First-principles data

CsCl-type CsAu (space group Pm-3m) by DFT (r2SCAN) -> cohesive energy 2.41 eV atom⁻¹
Pd2ZrSn (space group Fm-3m) by r2SCAN+rVV10 -> cohesive energy 5.36 eV atom⁻¹